{"formula": "Si7 Sn1", "sg": "No. 38", "xc": "vdW-DF-cx", "volume [Å³/atom]": 21.8}
{"formula": "Al1 Ga2 In1 O6", "sg": "No. 8", "xc": "SevenNet-0 (machine-learned potential)", "volume [Å³/atom]": 11.5}
{"formula": "Bi2OS2", "sg": "P4/nmm", "xc": "rVV10", "volume [Å³/atom]": 22.8}
{"formula": "Mg1 Pb5 S1 Se5", "sg": "No. 10", "xc": "DFT-PBEsol", "volume [Å³/atom]": 26.7}
{"formula": "Al1 B1 Bi2 Ca2 O8", "sg": "No. 8", "xc": "DFT-PBEsol", "volume [Å³/atom]": 13.7}
{"formula": "Ti2NbAl9", "sg": "Fmmm", "xc": "r²SCAN+D3(BJ)", "volume [Å³/atom]": 15.4}
{"formula": "BaSrTa2N2Se4", "sg": "I4mm", "xc": "DFT-PBEsol", "volume [Å³/atom]": 21.6}
{"formula": "In4 S1 Se5", "sg": "No. 8", "case": "-2.4% uniaxial strain along [010]", "xc": "rVV10", "volume [Å³/atom]": 26.2}